compound	space group	method	volume [Å³ per atom]
RuTa2S2	I4/mmm, tetragonal	GGA-PBE	15.3